Simulation summary

A surface N atom (bonded to H and 3 Ti, and to Zr of the adsorbate; 0.1 Å above the adsorbate-free surface's top heavy atom; one of 2 alike) beside the adsorbed product of the step N-H* + ZrCl4 → N-ZrCl3* + HCl on (111) surface of TiN with a full NH overlayer where the next nitrogen layer would lie (adsorbed at an areal density of 1.08/nm²) was studied in r2SCAN+rVV10 (remark: an idealized termination; the product may have lower forms), where its bond length N-H equals 1.02 Å, its shortest bond length N-Ti equals 2.07 Å, its longest bond length N-Ti equals 2.16 Å and its bond length N-Zr (to the adsorbate) equals 2.33 Å.

Within r2SCAN on r2SCAN+rVV10 geometries, an F atom (bonded to Ga of the surface) of reacted F2 (split into F (on As) and F (on Ga)) on bare, unpassivated (110) GaAs (adsorbed at an areal density of 0.74/nm²) (remark: other products may be lower) is found to have a Bader charge of F (ground state) of -0.74 e, a Bader charge of F (with the core hole, counting its charge) of 0.00 e and an adsorbate's gain of Bader electrons with the core hole (which overstates the charge transfer) of 0.25.

acid hydrolysis of the B-O bond in B(OH)2-OSi(OH)3 (a borosilicate glass cluster model) with H3O⁺ in aqueous solution (2 added explicit waters, c(etchant) = 1 mol/L, along the associative path) was studied in ωB97M-V/C-PCM//B3LYP-D4 (remark: this method missed its lab check; in ωB97M-V/SMD it lies below a neighboring minimum, so is no barrier from that side; a structure keeps a stray imaginary mode; probably too high, as the hydronium must stay beside the bond), where its Gibbs energy of the second transition state relative to the separated reactants (H transfer, 25 °C) equals 63.3 kJ/mol.

interstitial H in amorphous In-Al-Zn-O with an In:Al:Zn atomic ratio of 3:1:2 was studied in DD-PBE0 (remark: a learned potential made the glass; leaves out levels buried in the valence band), where its standard deviation over sites of the filled Kohn-Sham level of H (charge -1) equals 0.20 eV.

the reaction Hf(NH3)F2* → HfF2* + NH3* on Hf/N-terminated HfN(100) was studied in rev-vdW-DF2 (remark: this method puts whole depositions too far uphill), where its reaction energy (each species adsorbed separately) equals 0.04 eV.

An O atom (bonded to 2 Al at 1.82 to 1.84 Å and 1 Ga at 1.91 Å; 3.7 Å from the defect's centre; 0.9 Å into the amorphous Al2O3 from the interface at the Ga face (0001) of Al0.25Ga0.75N) at interstitial H (charge +1; 0.7 Å into the amorphous Al2O3 from the interface at the Ga face (0001) of Al0.25Ga0.75N) in a stack of Al2O3/Al0.25Ga0.75N(0001) was studied in DFT-HSE06 (remark: one small model of the interface; the glass has partly ordered; a bond of the stack has broken), where its intrinsic-atomic-orbital (IAO) charge of O (ground state) equals -0.85 e.

Within BEEF-vdW on rev-vdW-DF2 geometries, an ordered monolayer of the alkyne C12H5F17 (R-C≡CH → RCC* + ½ H2, R = 1H,1H,2H,2H-perfluorodecyl) on bare Ir(111) substrate (packing density 2.24 molecules/nm², 1 per supercell) (remark: this kind of calculation missed its lab check; such changes were mostly too negative) is found to have a change in work function on coating of -0.37 eV.

Within DFT-r2SCAN, O_i point defect near the interface of a-ZrO2 on a-Al2O3 (in Al2O3 (amorphous), d = 1.5 Å from interface 1, bonded neighbours 1 Al + 3 Zr and 3 Al + 1 Zr in charge states +2 and -2, respectively) (remark: one site in one model; the glass itself may hold the carrier; includes a wider rearrangement of the stack; not converged with the cell's size; the same calculation in HSE06 missed its lab check) is found to have a transition level above valence band of amorphous ZrO2 (0/-2) of 0.77 eV.

An O atom (bonded to 3 Ga; 3.66 Å from the defect) at interstitial H (charge -1; as a hydroxyl; nearest metals Ga at 2.5 Å, Ga at 2.5 Å, Ga at 2.7 Å, Ga at 3.2 Å and Ga at 3.2 Å) in Ga2O3 (amorphous) was studied in DFT-r2SCAN (remark: not checked against measurements; a learned potential made the glass; metals trap two of the electrons; without the cell's charged background, about 0.2 eV higher per unit of positive charge; with the core hole its sign may differ), where its initial-state O 1s binding-energy shift (relative to its element's mean in the defect-free film) equals -0.46 eV and its initial-state O 1s binding-energy shift (relative to the same atom without the defect) equals 0.10 eV.

Within PBEsol on HSE06 geometries, cadmium replacing silicon in 4H-SiC (4H polytype, charge +1, spin 3/2, on the hexagonal site of Si, about C3v symmetry, nucleus: C with 4 Si at 1.88 to 1.89 Å, 2.88 Å from the atom with the most spin, mean of 6 alike) is found to have an isotropic ¹³C hyperfine coupling a of 2.68 MHz, an axial ¹³C hyperfine coupling b (A∥ = a + 2b) of 2.14 MHz and a net spin on the atom (in its Voronoi cell) of 0.064 electrons.

Within ωB97M-V//ωB97X-D3(BJ), the gas-phase dissociative ionization e⁻ + TaCl4(Me-amd) → TaCl3(Me-amd) + Cl⁺ + 2 e⁻ (Me-amd: N,N'-dimethylacetamidinato) (remark: not checked against measurements) is found to have a thermochemical threshold energy at 0 K of 16.77 eV.

SiH2I2* → SiH2I* + I* on Si-terminated tetragonal MoSi2(112) with 5.6 I/nm² preadsorbed (supercell area of 1.24 nm²) was studied in harmonic transition-state theory on optB88-vdW//rev-vdW-DF2 (remark: the same calculation in rev-vdW-DF2 missed its lab check on clean surfaces' barriers; the surface itself rearranges; the barrier may be far too high, as the path may not begin at the reactant's lowest pose; the layer rearranges into a higher form than its reference, and a lower one may exist; the search may have missed a lower arrangement of the layer), where its log10 of the forward rate constant in s⁻¹ (200 °C) equals -2.2, its log10 of the forward rate constant in s⁻¹ (300 °C) equals 0.4 and its log10 of the forward rate constant in s⁻¹ (400 °C) equals 2.1.

Within ωB97M-V//ωB97X-D3(BJ), MoCl5(py) → MoCl4(py) + Cl in the gas phase (py: pyridine) (remark: not checked against measurements) is found to have a bond dissociation energy at 0 K of 1.65 eV.

Within r2SCAN+rVV10 on r2SCAN geometries, the recoil ejection of Zr from the surface of hydroxylated monoclinic ZrO2(-111), with 4.5 bridging OH per nm² (kick along the outward normal to the Zr atom, which has 6 Zr-O bonds to the surface and lies 2.05 Å below the highest atom, 1.33 nm² cell at 0 K) (remark: not checked against measurements; the free atom's calculated spin isn't the real one's) is found to have a frozen-atom removal energy (to take neutral Zr far away with every atom frozen) of 23.78 eV.

Within r2SCAN+rVV10//rev-vdW-DF2, CH3OH adsorbed on Ru(0001) precovered with 2.9 tmm per nm² (1.02 nm² cell, tmm: trimethylenemethane) (remark: the same calculation in rev-vdW-DF2 missed its lab check on clean surfaces; it binds differently on the clean surface) is found to have a change in adsorption energy from the clean surface (positive if weaker) of 0.61 eV.

An O atom (bonded to 2 Ga at 1.77 to 1.79 Å) in amorphous InGaO_x (In/Ga = 1/5) (defect-free, melt-quenched sample 4) was studied in DFT-r2SCAN (remark: such values missed their lab check; a learned potential made the glass), where its quadrupole coupling C_Q of ¹⁷O equals 5.10 MHz and its field-gradient asymmetry η equals 0.65.

Strontium replacing lanthanum in A-type La2O3 (μ_tot(q = 0) = 1 μB, μ_tot(q = -1) = 0 μB) was studied in HISS (remark: the same atoms are lower as another defect), where its mass-weighted displacement ΔQ between the charge states (0/-1) equals 3.66 amu^½ Å and its largest displacement of an atom between the charge states (0/-1) equals 0.12 Å.

Within RPBE//rev-vdW-DF2, CHCHCCHC on Co/Si-terminated CoSi2(110) (remark: the same calculation in rev-vdW-DF2 missed its lab check) is found to have a formation energy (against CH4(g) and H2(g)) of 7.08 eV.

Within HSE06 on r2SCAN geometries, an H atom (neighbours Zn at 1.70 Å (which has 4 O), Zn at 1.83 Å (4 O); nearest O at 2.60 and 2.76 Å) at interstitial H (charge -1; as H on metal; nearest metals Zn at 1.7 Å, Zn at 1.8 Å, Zn at 2.8 Å, Zn at 3.1 Å and In at 3.5 Å) in amorphous InZnO_x (In/Zn = 1/1) (remark: such values missed their lab check, which had only other elements; a learned potential made the glass; usually not the lowest form at this charge) is found to have a quadrupole coupling C_Q of ²H of 0.036 MHz and a field-gradient asymmetry η of 0.89.

an O vacancy in amorphous In-Ga-Zn oxide (In:Ga:Zn = 3:1:2) (168-atom sample no. 6) was studied in DD-PBE0 + transition-state theory with r2SCAN prefactors (remark: a learned potential made the glass; not checked against measurements; corrected for the glass's own relaxation; a lower path may be missing), where its log10 of the defect's diffusivity in cm²/s (charge +2, at 100 °C) equals -21.1 and its log10 of the defect's diffusivity in cm²/s (charge +2, at 200 °C) equals -16.8.

An O atom (bonded to 1 In and 2 Ga; 3.23 Å from the defect) at interstitial H (charge -1; as a hydroxyl; nearest metals In at 2.6 Å, In at 2.6 Å, In at 2.6 Å, Ga at 2.8 Å and In at 2.9 Å) in amorphous InGaO_x (In/Ga = 2/1) was studied in LAK on r2SCAN geometries (remark: such values missed their lab check; a learned potential made the glass; it may ionize in a larger cell; metals trap two of the electrons, and in HSE06 such forms are almost never as stable as charge +1), where its quadrupole coupling C_Q of ¹⁷O equals 4.58 MHz.

Within DFT-r2SCAN, Rh_i in amorphous Ta2O5 (averaged over cells with only the lowest-energy site of each counted) (remark: not checked against measurements; a learned potential made the glass) is found to have a transition level above valence band (+3/+2) of 1.72 eV, a transition level above valence band (+2/+1) of 2.03 eV and a transition level above valence band (+1/-1) of 2.74 eV.

C on O's site next to N on O's site in alpha-Al2O3 in R-3c (in its lowest form at each charge) was studied in DFT-HSE06 (remark: the spin is unsure; the supercell may bias an open shell's anisotropy; not checked against measurements), where its lowest principal value of the elastic dipole (positive if it expands the crystal) (charge +1, Fermi level at the valence band top) equals 3.2 eV, its middle principal value of the elastic dipole (positive if it expands the crystal) (charge +1, Fermi level at the valence band top) equals 12.5 eV and its highest principal value of the elastic dipole (positive if it expands the crystal) (charge +1, Fermi level at the valence band top) equals 18.1 eV.

An O atom (in C6H15O3Ti; bonded to C and Ti; one of 2 alike) of the adsorbed product of the step O-H* + Ti(OEt)4 → O-Ti(OEt)3* + EtOH on hydroxylated anatase TiO2(001), with 4.7 terminal OH per nm² (coverage 0.78 per nm²) was studied in HSE06 ΔSCF on r2SCAN+rVV10 geometries (remark: its lab check passed, but had no case like this; the real surface's full reconstruction is left out; the product may have lower forms), where its core-level O 1s binding energy (from the vacuum level of the adsorbate-free surface, calibrated to one measured line) equals 536.76 eV and its core-level O 1s binding-energy shift (relative to the substrate's own line) equals 1.01 eV.